RuAl [Pm-3m], adsorbed atomic H on the (110) surface, unreconstructed, with the step along [1-11], on the vicinal (5 4 -1) surface with terraces 10.9 Å wide, one H per 10.3 Å of step, with H in the terrace's middle, bonded to 2 Ru of the terrace | DFT-PBEsol (remark: not checked against measurements) | E − E(most stable terrace site) 0.01 eV